DFT results

| Crystal | System | Functional | Result |
|---|---|---|---|
| gaseous CoF2(NH2) | name: amidodifluorocobalt | ωB97X-D3(BJ) | Co-F distance (center to ligand) 1.744 Å; Co-N distance 1.814 Å; F-Co-F angle 128 degrees; F-Co-N angle 116 degrees |
| gaseous CoF(CO)⁺ | quartet, cation of: carbonylfluorocobalt | ωB97X-D3(BJ) | Co-F distance 1.697 Å; Co-C distance 2.092 Å; C-Co-F angle 180 degrees |